DFT (r2SCAN) gives BaScF5 [C2/c] a Ba 5p electron count per atom (filled states) of 5.9, a mean energy of the filled barium 5p states measured from the valence band edge of -8.32 eV, a Sc 3d electron count per atom (filled states) of 1.0, a mean energy of the filled scandium 3d states measured from the valence band edge of -2.33 eV, a F 2p electron count per atom (filled states) of 5.7 and a mean energy of the filled fluorine 2p states measured from the valence band edge of -1.52 eV.